Q: What does PBE give for the (110) surface of Pb2SSe [P4mm] (15.3 Å film)?
A: The mean nearest-neighbor separation is 2.852 Å, the slab thickness between the outermost nuclei is 12.21 Å and the minimum interatomic distance is 2.766 Å.

Task: estimate the PBEsol result for the B2 NiMn (110) surface (film 8.1 angstroms in thickness).
Answer: mean nearest-neighbor separation 2.430 Å, slab thickness between the outermost nuclei 6.212 Å and minimum interatomic distance 2.372 Å

Q: What does PBE give for the NaCl-type lithium iodide (110) surface (film 12.8 angstroms in thickness)?
A: The mean nearest-neighbor separation is 2.807 Å, the slab thickness between the outermost nuclei is 10.98 Å and the minimum interatomic distance is 2.740 Å.

Q: What does r²SCAN give for the (0001) surface of α-Ga2O3 [R-3c] (6.7 Å film)?
A: The mean nearest-neighbor separation is 1.865 Å, the slab thickness between the outermost nuclei is 4.547 Å and the minimum interatomic distance is 1.779 Å.

Q: What does PBE give for the cubic magnesia (110) surface [#225] (film 6.0 angstroms in thickness)?
A: The mean nearest-neighbor separation is 2.011 Å, the slab thickness between the outermost nuclei is 4.414 Å and the minimum interatomic distance is 2.004 Å.

Q: What does PBE give for a (010)-oriented slab of zirconium oxide (about 8 Å thick, with hafnium in place of the outermost zirconium)?
A: The mean nearest-neighbor separation is 2.019 Å, the thickness between the outermost atoms is 6.813 Å and the substituent–host NN distance in the slab is 1.917 Å.

Task: estimate the PBE result for the bcc niobium metal (110) surface (film 9.4 angstroms in thickness).
Answer: mean nearest-neighbor separation 2.771 Å, slab thickness between the outermost nuclei 6.808 Å and minimum interatomic distance 2.771 Å

Task: estimate the PBE result for the orthorhombic strontium zirconium oxide (001) surface [#62] (film 5.8 angstroms in thickness).
Answer: mean nearest-neighbor separation 2.099 Å, slab thickness between the outermost nuclei 4.780 Å and minimum interatomic distance 1.946 Å